Computed values

PET-OMat-S (machine-learned potential) predicts that a neutral Ga antisite on the Al site (site 3 of 4) in GaAl2As3 (P3m1, no. 156) (relative to the pure elements, supercell of 36 atoms) has a defect formation enthalpy ΔH_f of 0.3 eV.
GFN1-xTB (tight binding) predicts that CuAu-I Al0.5Ga0.5As has a cell volume per atom of 23 Å3/atom.